Simulation summary

compound	symmetry	system	theory	remark	result
Si₇C	C2/m	+2.25% equibiaxial strain in (001)	r2SCAN	-	computed band gap 0.00 eV
Mg₂SnSe₆S	-	ultrathin sheet	PBE	doubtful	electron affinity χ 4.53 eV
CuCo₂InO₄	C2/m	-1% equibiaxial strain in (001)	PBEsol	-	lattice parameter along the a axis 12.24 Å; unit-cell edge length b 2.814 Å; cell length c 4.916 Å; density 7.108 g/cm³; mean nearest-neighbor separation 1.932 Å; minimum first-shell coordination distance d_min of Cu 2.016 Å
Ge₃Sn₂C₃	P3m1	-	LDA	-	computed band gap 0.00 eV